First-principles data

r2SCAN meta-GGA gives a Ga atom (with a share of the trapped electrons; neighbours O at 1.87, 1.93, 1.97 and 2.28 Å; nearest metal Ga at 2.51 Å; 1.59 Å from the defect) at an O vacancy (charge 0; the missing O was bonded to 1 In and 2 Ga; nearest metals Ga at 1.6 Å, Ga at 1.8 Å, In at 2.3 Å, Zn at 2.9 Å and Zn at 3.0 Å) in amorphous InGaZnO4 (remark: a learned potential made the glass) a gain of s electrons in the atom's sphere (relative to the same atom without the defect) of 0.07.